Computed values

The (101) surface of CrAl (P4/nmm) (10.6 Å film) was studied in HSEsol, where its DOS within ~0.2 eV of EF equals 0.349 states/eV per atom.